First-principles data

At the PET-OMat-S (machine-learned potential) level, GeHf3C3Sn (Amm2) (remark: without LO-TO splitting) shows a highest zone-center phonon frequency of 583 cm⁻¹.
At the PBEsol level, InGa4AsBi4 (R3m) shows a bulk modulus of 43 GPa.
According to PBEsol, Al3Cu2Co (C2/m) has a density of states within about 0.4 eV of the Fermi level of 0.382 states/eV per atom and a highest zone-centre vibration of the computed cell of 352.5 cm⁻¹.
At the optB88-vdW level, ZnCuIr2 (P4mm) (+0.75% uniaxial strain along [100]) shows a volume of 14 Å³ per atom.
At the PET-OMAD-S (machine-learned potential) level, Al3Ga2P3As2 (Imm2) shows a formation energy of -0.4 eV per atom.
According to PBEsol+DMFT, ordered W0.5Mo0.5Ge2 (Cmmm) has a largest lasting moment of a d shell in the paramagnet of 0.046 μB, a largest instantaneous moment of a d shell of 1.708 μB and a mass enhancement of the quasiparticles of 1.040.
At the HSE12s level, ordered Hf0.5Ti0.5Ag (P4mm) shows a calculated band gap of 0.0 eV.
According to r2SCAN+D3(BJ), ZrSe2S6 (C2/m) has a hole mass (harmonic mean over directions) of 0.303 m_e.